When KZn(SO4)Cl (P4/n) is calculated with PBEsol, the net magnetization is 0.00 Bohr magnetons per atom.

When Ca3Hg4Po (R-3m) is calculated with r2SCAN, the net magnetization is 0.00 Bohr magnetons per atom.

When NbSCl (R3m) is calculated with r2SCAN+D4, the net magnetization is 0.00 Bohr magnetons per atom.

We ran r2SCAN on Y3GaC (Pm-3m) and found that its net magnetization is 0.00 Bohr magnetons per atom.

When Ca3SbF4 (P4/mmm) is calculated with r2SCAN+rVV10, the net magnetization is 0.00 Bohr magnetons per atom.

We ran r2SCAN on Tc4Rh3B4 (Fmmm) and found that its net magnetization is 0.00 Bohr magnetons per atom.

When ordered CdSiSb0.4As1.6 (C2) is calculated with r2SCAN, the net magnetization is 0.00 Bohr magnetons per atom.

When (HF)(NOF3) (P2_1) is calculated with r2SCAN+rVV10, the net magnetization is 0.00 Bohr magnetons per atom.

We ran r2SCAN on AgGaTeSe (Pmm2) and found that its net magnetization is 0.00 Bohr magnetons per atom.

When Cs2LiAlH6 (Fm-3m) is calculated with r2SCAN+rVV10, the net magnetization is 0.00 Bohr magnetons per atom.

We ran r2SCAN on TiRh2 (Pnma) and found that its net magnetization is 0.00 Bohr magnetons per atom.

We ran r2SCAN+rVV10 on ullmannite-type IrSbS and found that its net magnetization is 0.00 Bohr magnetons per atom.

We ran r2SCAN+rVV10 on NbO2I (Pnma) and found that its net magnetization is 0.00 Bohr magnetons per atom.

When HgO (Cmcm) is calculated with r2SCAN+rVV10, the net magnetization is 0.00 Bohr magnetons per atom.

When Na5LuMo4O16 (I41/a) is calculated with r2SCAN, the net magnetization is 0.00 Bohr magnetons per atom.

We ran r2SCAN+rVV10 on Sr2CdWO6 (P21/c) and found that its net magnetization is 0.00 Bohr magnetons per atom.

When ZnAsP (Pna2_1) is calculated with r2SCANh, the net magnetization is 0.00 Bohr magnetons per atom.

We ran r2SCAN+rVV10 on Ba2Se2S (I4_1md) and found that its net magnetization is 0.00 Bohr magnetons per atom.

When Ba2Pt (Pa-3) is calculated with r2SCAN, the net magnetization is 0.00 Bohr magnetons per atom.

We ran r2SCAN+rVV10 on As2O2S (Pmn2_1) and found that its net magnetization is 0.00 Bohr magnetons per atom.

We ran r2SCAN+U on Li2NiO3 (C2/m) and found that its net magnetization is 0.00 Bohr magnetons per atom.

When CaO is calculated with HSE06, the net magnetization is 0.00 Bohr magnetons per atom.

We ran r2SCAN on FeNiP4 (Pc) and found that its net magnetization is 0.00 Bohr magnetons per atom.

We ran vdW-DF3-opt2 on RbCaF3 (Pnma) and found that its net magnetization is 0.00 Bohr magnetons per atom.